First-principles data

Q: What does HSE give for calcium beryllium oxide (Ca$_{12}$Be$_{17}$O$_{29}$) [F$\bar{4}$3m, No. 216]?
A: The theoretical band gap is 5.0 eV.

Q: What does HSE give for SiSe [Pnma, No. 62]?
A: The theoretical band gap is 0.5 eV.